| compound | system | functional | remark | difference in mean electrostatic potential at the atomic sites (layer 2 minus layer 1, counted from the bottom) [mV] | difference in mean electrostatic potential at the atomic sites (layer 3 minus layer 2, counted from the bottom) [mV] | difference in mean electrostatic potential at the atomic sites (layer 4 minus layer 3, counted from the bottom) [mV] | difference in mean electrostatic potential at the atomic sites (layer 5 minus layer 4, counted from the bottom) [mV] | difference in mean electrostatic potential at the atomic sites (layer 6 minus layer 5, counted from the bottom) [mV] |
|---|---|---|---|---|---|---|---|---|
| 6L WS2 with AbA-BcB-CaC-AbA-CaC-BcB stacking | sites lettered from the bottom, anions in capitals | rev-vdW-DF2 with spin-orbit coupling | not checked against measurements | -51.6 | -60.6 | -59.7 | 59.6 | 51.7 |